First-principles data

- Na₂FeRuO₆ in P2₁/c: HSE06 calculated single-spin-channel band gap 1.20 eV